At the RPBE//r2SCAN+rVV10 level, the reaction CH3* + H* → CH4(g) (recombinative desorption) at two bonded surface atoms (Ge-CH3 and Ge-H) on Ge(110) with H termination away from the reaction site (cell cross-section 1.36 nm² parallel to the surface) (remark: r2SCAN+rVV10 missed its lab check on barriers; a higher saddle may lie on the way; the surface rearranged as it relaxed) shows an activation energy E_a of 2.33 eV and a reverse barrier from the adsorbed products of 1.99 eV. At the DFT-r2SCAN level, interstitial H near the interface of ZrO2/SiO2 on Si(001) (1.0 Å into the Si from interface 1, the upper (001) face of Si against SiO2, bonded to 2 Si at charge +1, bonded to 1 Zr at charge -1) (remark: one site in one model; a lower state of another sort isn't counted; its depth differs with its charge; the same calculation in HSE06 missed its lab check) shows an effective electron correlation energy, U_eff, of the defect in charge state 0 of -1.81 eV. At the ωB97M-V/SMD//B3LYP-D4 with 12 explicit outer waters level, the [Zn(C2O4)2(H2O)]²⁻ anion in water (trigonal bipyramidal, singlet, ligand bound by 4 carboxyl O; ligand, in any protonation state: oxalate) shows a summed IAO partial charge of the outer waters of -0.41 e. At the HSE06 ΔSCF on r2SCAN+rVV10 geometries level, a Cl atom (in ClMoO2; bonded to Mo) of the adsorbed product of the step O-H* + MoO2Cl2 → O-MoO2Cl* + HCl on 4H-SiC(0001), with one OH on each top Si atom (coverage 1.02 per nm²) (remark: not checked against measurements; an idealized termination; the product may have lower forms) shows a Cl 2p3/2 core-level shift with respect to Mo-bound Cl in gaseous MoO2Cl2 of -3.20 eV. At the r2SCAN+rVV10 on rescaled rev-vdW-DF2 geometries level, Cu substituting for one Pd atom at a depth of 3.9 Å in Pd(100) (remark: the same calculation in rev-vdW-DF2 missed its lab check on pure metals) shows an E_sub (Cu replacing Pd, solid Cu and Pd as references) of -0.27 eV. According to DFT-PBEsol, tetragonal P42/nmc ZrO2 (in-plane cell vectors of the polar phase's (101) plane scaled by +3% biaxial strain, own orientation of lowest energy) (remark: not checked against measurements; the tetragonal cell is distorted, and is tetragonal only on average) has a shortest lattice parameter of the pseudocubic cell of 5.066 Å, an intermediate pseudocubic lattice parameter of 5.202 Å and a pseudocubic long-axis length of 5.204 Å. According to DFT-r2SCAN, an In atom (bonded to 5 O; 3.05 Å from the defect) at interstitial H (charge +1; as a hydroxyl; nearest metals Zn at 2.4 Å, Zn at 2.5 Å, Ga at 2.6 Å, In at 2.8 Å and Zn at 2.8 Å) in a-InGaZnO4 (cooling rate 270 K/ps) (remark: not checked against measurements; a learned potential made the glass; includes a lasting rearrangement of the glass; without the cell's charged background, about 0.2 eV higher per unit of positive charge; with the core hole its sign may differ) has an In 1s BE shift (initial state only) vs. mean In BE of the defect-free film of 0.40 eV and an In 1s binding energy shift in the initial-state approximation, relative to the same atom without the defect of 0.11 eV. According to ωB97X-D3(BJ), the transition state of the gas-phase silylation Ir(acac)(CO)2 + SiH4 → Ir(SiH3)(CO)2 + Hacac (singlet path, step 2 of 2; Hacac: acetylacetone (enol), acac: acetylacetonate) has an Ir–O distance (bond broken in the reaction) of 2.04 Å, a MBO of the Ir–O bond that breaks in the reaction of 0.46, a H–Si distance (bond broken in the reaction) of 2.00 Å, a MBO of the H–Si bond that breaks in the reaction of 0.19, a distance between the Ir and Si atoms that become bonded in the reaction of 2.37 Å and a bond order (Mayer) of the Ir–Si bond formed on going from reactants to products of 0.93.